DFT results

At the r2SCAN with a full core hole level, an O atom (of a hydroxyl; neighbours Ga at 1.90 Å (which has 5 O), In at 2.08 Å (5 O); H at 0.966 Å; 0.97 Å from the defect) at interstitial H (charge +1; as a hydroxyl; nearest metals In at 2.5 Å, Ga at 2.5 Å, Ga at 2.7 Å, Ga at 3.1 Å and Ga at 3.1 Å) in amorphous In-Ga-O with In:Ga = 1:1 (broadening of 1 eV, energy axis shifted so the ZnO peak matches experiment) (remark: such values missed their lab check; a learned potential made the glass; includes a lasting rearrangement of the glass) shows an onset of the O K-edge absorption (where the cross-section reaches 0.25 Mb) of 533.74 eV, a centroid of the O K-edge absorption (over 528 to 548 eV) of 539.53 eV, a peak energy of the O K-edge absorption (1st of 2 peaks) of 536.2 eV and a peak energy of the O K-edge absorption (2nd of 2 peaks) of 547.3 eV.